Simulation summary

Formula; Symmetry; Functional; Formation enthalpy [eV per atom]
HoErWB6; Pbam; r2SCAN+rVV10; -0.7
La3RhC4; C2/m; r2SCAN+rVV10; -0.4